PBEsol+D3 run on rhombohedral ZnSiCl6 in R-3, rhombohedral (remark: doubtful) finished: hole mass (harmonic mean over directions) = 2.231 m_e
DFT-PBEsol run on cubic GaAl3N4 in P-43m, cubic, +1.6% (001) biaxial strain finished: hole mass (harmonic mean over directions) = 0.609 m_e, energy relative to the unstrained cell = 4.283 meV/atom, mean in-plane stress, positive in tension = 4.010 GPa
DFT-PBE run on rhombohedral InGaAl2O6 in R3, rhombohedral, -3.6% (0001) biaxial strain finished: hole mass (harmonic mean over directions) = 2.123 m_e
r2SCAN+D4 run on monoclinic CsLuC2O6 in C2/c, monoclinic, +1% uniaxial deformation along [100] (remark: doubtful) finished: hole mass (harmonic mean over directions) = 2.961 m_e
DFT-PBE run on monoclinic Mg2Cd3STe4 in Cm, monoclinic, under uniaxial strain of -2.4% in the [010] direction, other dimensions fixed finished: hole mass (harmonic mean over directions) = 0.509 m_e, energy relative to the unstrained cell = 4.111 meV/atom, uniaxial stress, positive in tension = -1.549 GPa
DFT-PBE run on rhombohedral Sr3CdPtO6 in R-3c, rhombohedral, constrained to the Sr3MgPtO6 lattice finished: hole mass (harmonic mean over directions) = 1.744 m_e
PBE+U run on orthorhombic titanium dioxide in C222_1, orthorhombic (remark: doubtful) finished: hole mass (harmonic mean over directions) = 1.518 m_e [lab value: TiO2 (anatase, I41/amd): hole mass 0.8 m_e]
TASK run on orthorhombic zirconium germanate in Cmmm, orthorhombic finished: hole mass (harmonic mean over directions) = 1.901 m_e
DFT-PBE run on In3AlP4 in Pmm2 finished: hole mass (harmonic mean over directions) = 0.182 m_e
DFT-PBE run on ScGa2AlN4 in P-42m finished: hole mass (harmonic mean over directions) = 1.633 m_e
PW91 run on rhombohedral ZrSn3S8 in R-3m, rhombohedral finished: hole mass (harmonic mean over directions) = 1.022 m_e
RPBE run on cubic Cs3LuBr6 in Fm-3m, cubic (remark: doubtful) finished: hole mass (harmonic mean over directions) = 2.801 m_e
vdW-DF2 run on tetragonal Ba3TiO5 in I4/mcm, tetragonal, +1% (110) biaxial strain (remark: doubtful) finished: hole mass (harmonic mean over directions) = 1.351 m_e
PBEsol+U run on PbMnCl2I2, isolated sheet (remark: doubtful) finished: hole mass (harmonic mean over directions) = 0.994 m_e
DFT-PBEsol run on rock-salt TlBr in Fm-3m, on the lattice of TlI finished: hole mass (harmonic mean over directions) = 0.500 m_e [lab value: unstrained TlBr (cubic, Pm-3m): hole mass 0.7 m_e (polaron)]
DFT-PBE run on niningerite (magnesium sulfide), [001]–[110] shear strain: +5.4% finished: hole mass (harmonic mean over directions) = 0.497 m_e, energy relative to the unstrained cell = 8.783 meV/atom, shear stress = 2.916 GPa
DFT (LDA) run on trigonal Al2GaP2As in P3m1, trigonal, -1.5% (10-10) biaxial strain finished: hole mass (harmonic mean over directions) = 0.203 m_e
PBE+D3(BJ) run on rhombohedral Ga5P2As3 in R3m, rhombohedral, +0.75% uniaxial deformation along [11-20] finished: hole mass (harmonic mean over directions) = 0.125 m_e
DFT-r2SCAN run on monoclinic Sc2GeHfO7 in Cm, monoclinic, +1% (001) biaxial strain finished: hole mass (harmonic mean over directions) = 3.167 m_e, energy relative to the unstrained cell = 1.726 meV/atom, mean in-plane stress, positive in tension = 2.251 GPa
DFT-r2SCAN run on orthorhombic NaAuO in Cmme, orthorhombic (remark: doubtful) finished: hole mass (harmonic mean over directions) = 1.492 m_e
DFT-PBE run on orthorhombic LaInO3 in Pnma, +1.5% uniaxial strain along [010] finished: hole mass (harmonic mean over directions) = 1.096 m_e, energy relative to the unstrained cell = 1.020 meV/atom, uniaxial stress, positive in tension = 1.618 GPa
DFT-PBE run on tetragonal HfWO5 in I4mm, tetragonal (remark: doubtful) finished: hole mass (harmonic mean over directions) = 1.626 m_e
DFT (LDA) run on tetragonal scandium niobate in P-4m2, tetragonal, pressurized to 2 GPa finished: hole mass (harmonic mean over directions) = 1.327 m_e
rev-vdW-DF2 run on tetragonal MgSnO2 in P4mm, tetragonal (remark: doubtful) finished: hole mass (harmonic mean over directions) = 2.660 m_e